DFT results

Task: estimate the HSE result for Rb2(O2)(OH) (space group Fmmm).
Answer: sizes of the largest moments within atomic spheres (O) 0.31 μB

Q: What does r²SCAN give for Zr2NiGeSi (space group C2/m)?
A: The interband ε2 (3 eV) is 14 and the interband ε2 (5 eV) is 11.